linear response in PBEsol gives fcc niobium dihydride a dimensionless e-ph coupling constant of 0.39. r2SCAN, of the electrons alone, at long wavelengths gives ordered Hg0.5Cd0.5S (space group R-3m) a birefringence of 0.746 and a refractive index n of 2.478. HSE06+D3 predicts that Zn2SeBr2 (space group P-4m2) has a ΔHf of -0.9 eV/atom. r2SCAN+rVV10 gives In2Se3 (space group Cc) a ΔHf of -0.7 eV/atom. Measurements on In2Se3 (phase not stated) find a formation enthalpy of -82 kcal/mol (298 K).